Q: What does r2SCAN meta-GGA give for the (130) surface of GeSiO4 (space group C2/c)?
A: The surface energy is 1.25 J/m2.

Task: estimate the GGA-PBEsol result for the (2$\bar{1}$$\bar{1}$3) Zr$_{3}$HfLiNaN$_{6}$ surface (space group P3$_{1}$12).
Answer: surface energy 1.34 J/m2

Task: estimate the r2SCAN meta-GGA result for the (1 0 2) SnCd$_{2}$GeN$_{4}$ surface (space group I$\bar{4}$) (remark: may be polar).
Answer: surface energy 1.52 J/m2

Q: What does r2SCAN meta-GGA give for the (210) surface of CaLaN3 (space group I41md)?
A: The surface energy is 0.84 J/m2.

Q: What does r2SCAN+U give for MoBO3(10-14) surface (space group R-3c, No. 167)?
A: The surface energy is 1.25 J/m2.

Q: What does r2SCAN meta-GGA give for the (1 1 0) CuZrGe$_{2}$ surface (space group P4/nmm)?
A: The surface energy is 1.65 J/m2.

Task: estimate the r2SCAN meta-GGA result for the (1 1 0) Na$_{12}$Nb$_{4}$O$_{17}$ surface (space group Cm).
Answer: surface energy 0.69 J/m2

Q: What does r2SCAN meta-GGA give for the (0001) C14 Os$_{2}$Zr surface?
A: The surface energy is 2.91 J/m2.

Q: What does r2SCAN meta-GGA give for the (1 1 1) AlZr$_{3}$ surface (space group Pm$\bar{3}$m)?
A: The surface energy is 1.81 J/m2.

Q: What does r2SCAN meta-GGA give for ErPd3Ge2(1 1 -3) surface (space group C2/m, No. 12)?
A: The surface energy is 1.18 J/m2.

Q: What does r2SCAN meta-GGA give for the (0 1 0) PtRhTa surface (space group Pnma)?
A: The surface energy is 2.02 J/m2.

Task: estimate the r2SCAN meta-GGA result for the (1 1 0) Os$_{3}$Nd$_{2}$SrSi$_{9}$ surface (space group Cm).
Answer: surface energy 1.50 J/m2

Q: What does r2SCAN meta-GGA give for the (1 1 5) AlTi$_{2}$GeSi$_{2}$ surface (space group Amm2)?
A: The surface energy is 1.65 J/m2.

Q: What does r2SCAN meta-GGA give for the (5 1 0) Hf$_{2}$Pb$_{3}$O$_{10}$ surface (space group Pbcn)?
A: The surface energy is 1.18 J/m2.

Task: estimate the r2SCAN meta-GGA result for the (0 0 1) VCsTeO$_{6}$ surface (space group Ima2).
Answer: surface energy 0.60 J/m2

Task: estimate the r2SCAN+rVV10 result for the (1 0 1) AlBeHgCuTe$_{4}$ surface (space group I$\bar{4}$).
Answer: surface energy 0.51 J/m2